At the TASK level, Au2ZnGeTe4 (I-42m) shows a mean density of states in a window of roughly ±0.2 eV centred on E_F of 0.076 states/eV per atom.
At the PBEsol level, V2Mn3Si (R-3m) shows a mean density of states in a window of roughly ±0.2 eV centred on E_F of 1.317 states/eV per atom, a spin polarization near E_F of 38.39 %, an isotropic shear modulus μ (Hill approximation) of 106.3 GPa, a polycrystalline Young's modulus (Hill) of 278.5 GPa, an elastic tensor component C11 of 365.5 GPa and an elastic tensor component C12 of 192.3 GPa.
According to MS0, Al4N3As (Pmm2) has a mean density of states in a window of roughly ±0.2 eV centred on E_F of 0.098 states/eV per atom.
According to OFR2, WAs2 (C2/m) (+3% [010] uniaxial strain, lateral dimensions fixed) has a mean density of states in a window of roughly ±0.2 eV centred on E_F of 0.429 states/eV per atom, an E_strained − E_unstrained of 10.21 meV/atom and a uniaxial normal stress (compression negative) of 6.283 GPa.
At the r2SCAN+rVV10 level, TaZrC (P3m1) shows a mean density of states in a window of roughly ±0.2 eV centred on E_F of 0.945 states/eV per atom, a Fermi velocity averaged over the Fermi surface of 2.940 10⁵ m/s, a Drude plasma energy ħω_p averaged over directions of 4.428 eV, a ħω_p,ab of 4.444 eV, an ω_p ∥ c of 4.396 eV and a ρ × λ (directional average) of 8.730 10⁻¹⁶ Ω m².
According to mBEEF, Ta2AsP (Pmc21) has a mean density of states in a window of roughly ±0.2 eV centred on E_F of 0.310 states/eV per atom.
At the OFR2 level, Ti7Ge (Pm-3) shows a mean density of states in a window of roughly ±0.2 eV centred on E_F of 1.553 states/eV per atom.
At the AM05 level, ZrAuCu4 (F-43m) ((111) in-plane biaxial strain of +1.6%) shows a mean density of states in a window of roughly ±0.2 eV centred on E_F of 0.556 states/eV per atom, an E_strained − E_unstrained of 6.284 meV/atom and a half-trace of the in-plane stress tensor (compression negative) of 4.491 GPa.